Computed values

Compound	Case	Method	Remark	Weakening of adsorption relative to the clean surface (positive if weaker) [eV]
Ru(acac)2 on Ru(0001) with 15.7 preadsorbed Si atoms per nm²	1.59 nm² cell, acac: acetylacetonate	rev-vdW-DF2	this method missed its lab check on clean surfaces; the search may have missed a lower arrangement of the layer; it binds differently on the clean surface	-0.03
H2 adsorbed on the Mo(110) surface precovered with 1.7 × 10^14 (CH3)3CN/cm²	surface cell area 1.75 nm²	RPBE//rev-vdW-DF2	the same calculation in rev-vdW-DF2 missed its lab check on clean surfaces; it may split as it lands; the clean surface's cell may differ in width	0.03
CH2CHCH2O adsorbed on the Rh(111) surface precovered with 5.7 × 10^14 CO/cm²	surface cell area 1.57 nm²	optB88-vdW//rev-vdW-DF2	the same calculation in rev-vdW-DF2 missed its lab check on clean surfaces; the clean surface's cell may differ in width	-0.30
Ir(acac)3 adsorbed on Ir(111) precovered with 1.9 acac per nm²	1.61 nm² cell, acac: acetylacetonate	optB88-vdW//rev-vdW-DF2	the same calculation in rev-vdW-DF2 missed its lab check on clean surfaces; it binds differently on the clean surface	0.78